Compound  Symmetry  Functional  Result
Sr2ScO3Cl  No. 129  HSE06  calculated minimum direct energy gap 5.86 eV
Be4Ga2Ge3SiN10  No. 4  r2SCANh  calculated minimum direct energy gap 4.70 eV; theoretical density 4.97 g/cc